{"formula": "(111)-oriented bixbyite In₂O₃ with a bare surface", "case": "C atom (in C2H5S; bonded to 2 H, C and S) of reacted EtSH (split into C2H5S (on In) and H (on O)), coverage 0.56 per nm²", "xc": "PBEsol ΔSCF on r2SCAN+rVV10 geometries", "remark": "its lab check passed, but had no case like this; other products may be lower", "E_B(C 1s) (adsorbate-free surface E_vac = 0, calibrated to one experimental line) [eV]": 290.51}
{"formula": "hydroxylated (1̄11) surface of monoclinic ZrO₂ with 4.5 bridging OH groups per nm²", "case": "C atom (in C4H10O3P; bonded to 2 H, C and P) of reacted BuPO3H2 (split into C4H10O3P (on Zr) and H (on O)), coverage 0.75 per nm²", "xc": "PBEsol ΔSCF on r2SCAN+rVV10 geometries", "remark": "its lab check passed, but had no case like this; other products may be lower", "E_B(C 1s) (adsorbate-free surface E_vac = 0, calibrated to one experimental line) [eV]": 289.88}